DFT results

## ZrTe2, 2D sheet
DFT-LDA results
average DOS within approximately ±0.2 eV of the Fermi level: 0.346 states/eV per atom

## Ir3Pt4Cu (P4/mmm, No. 123)
GGA-PBEsol results
average DOS within approximately ±0.2 eV of the Fermi level: 1.335 states/eV per atom
Hill-averaged shear modulus GH: 120.1 GPa
polycrystalline Young's modulus (Hill): 317.6 GPa
elastic modulus C11: 465.5 GPa
elastic modulus C12: 206.0 GPa
elastic modulus C13: 241.4 GPa

## CrPd6Au2 (C2/m, No. 12)
HSE12s results
remark: not the ground state
average DOS within approximately ±0.2 eV of the Fermi level: 0.347 states/eV per atom
near-EF spin polarization: 29.82 %
highest spin magnetic moment among all atomic sites: 3.716 Bohr magnetons

## Ba4O3 (R-3m), at 4 GPa
DFT-LDA results
average DOS within approximately ±0.2 eV of the Fermi level: 0.376 states/eV per atom